First-principles data

Task: estimate the r²SCAN result for Al2FeMn in P4/mmm.
Answer: λ at the reflectance dip 440 nm and dip reflectance 46 %

Q: What does r²SCAN give for MgNi3Si6 in R-3m?
A: The λ at the reflectance dip is 740 nm and the dip reflectance is 39 %.

Q: What does r2SCAN+rVV10 give for AuPtBa2N in P4/mmm?
A: The λ at the reflectance dip is 420 nm and the dip reflectance is 22 %.

Task: estimate the r2SCAN+rVV10 result for La3Se5 in P63/mcm.
Answer: λ at the reflectance dip 710 nm and dip reflectance 19 %